{"compound": "Cd3In2Br8", "space_group": "C2/m, No. 12", "method": "r2SCAN+rVV10 shifted to the HSE06 gap", "refractive index n_b at 589 nm": 2.12, "principal refractive index at 589 nm (axis inclined 16° to c)": 2.14, "refractive index at 589 nm in a direction 34° from the a axis": 2.23}
{"compound": "C24H28Nd2O26", "space_group": "P-1", "method": "r2SCAN+rVV10 shifted to the HSE06 gap", "RI at 589 nm (vibration direction 18° from b)": 1.55, "refractive index at 589 nm in a direction 34° from the a axis": 1.92, "n(589 nm) nearly ⊥ ab": 2.01}
{"compound": "CoP4O11", "space_group": "P2_1/c, No. 14", "method": "r2SCAN+U shifted to the HSE06 gap", "principal refractive index at 589 nm (axis close to the bc-plane normal)": 1.57, "principal refractive index at 589 nm (axis inclined 3° to c)": 1.59, "refractive index n_b at 589 nm": 1.59}
{"compound": "HgTcF6", "space_group": "C2/m, No. 12", "method": "r2SCAN+rVV10 shifted to the HSE06 gap", "refractive index n_b at 589 nm": 1.67, "principal refractive index at 589 nm (axis inclined 31° to c)": 1.79, "refractive index at 589 nm in a direction 41° from the a axis": 1.87}
{"compound": "CaLaMnSnO6", "space_group": "P1, No. 1", "method": "r2SCAN+U shifted to the HSE06 gap", "refractive index at 589 nm in a direction 46° from the a axis": 2.10, "principal refractive index at 589 nm (axis inclined 41° to c)": 2.17, "RI at 589 nm (vibration direction 37° from b)": 2.18}
{"compound": "Tm3B5O12", "space_group": "Pmna, No. 53", "method": "r2SCAN shifted to the HSE06 gap", "n_a(589 nm)": 1.82, "refractive index n_b at 589 nm": 1.82, "real part of the refractive index for E ∥ c at 589 nm": 1.78}
{"compound": "MnF2·2H2O", "space_group": "C2/m, No. 12", "method": "r2SCAN+U+rVV10 shifted to the HSE06 gap", "principal refractive index at 589 nm (axis inclined 36° to c)": 1.45, "refractive index n_b at 589 nm": 1.50, "refractive index at 589 nm in a direction 48° from the a axis": 1.51}
{"compound": "Tl3Y3NpSe8", "space_group": "R-3m, No. 166", "method": "r2SCAN+rVV10 shifted to the HSE06 gap", "RI at 589 nm (polarization ⊥ c)": 2.85, "real part of the refractive index for E ∥ c at 589 nm": 2.80}
{"compound": "Sr3Nb2VO9", "space_group": "P-3m1, No. 164", "method": "r2SCAN+U shifted to the HSE06 gap", "RI at 589 nm (polarization ⊥ c)": 1.65, "real part of the refractive index for E ∥ c at 589 nm": 0.87}
{"compound": "Li3TbSc2Se6", "space_group": "C2/m, No. 12", "method": "r2SCAN shifted to the HSE06 gap", "index of refraction at 589 nm for light polarized perpendicular to the ab-plane": 2.64, "refractive index n_b at 589 nm": 2.87, "n_a(589 nm)": 2.87}
{"compound": "Lu3PO3", "space_group": "C2/m", "method": "r2SCAN shifted to the HSE06 gap", "refractive index at 589 nm in a direction 13° from the a axis": 2.52, "principal refractive index at 589 nm (axis inclined 42° to c)": 2.65, "refractive index n_b at 589 nm": 3.24}
{"compound": "MgCdSeS", "space_group": "P3m1, No. 156", "method": "r2SCAN+rVV10 shifted to the HSE06 gap", "RI at 589 nm (polarization ⊥ c)": 2.35, "real part of the refractive index for E ∥ c at 589 nm": 2.34}